Calculated properties

r²SCAN gives RhPt$_2$Zn$_8$ intermetallic [#71] a ΔE$_f$ of -0.4 eV atom⁻¹.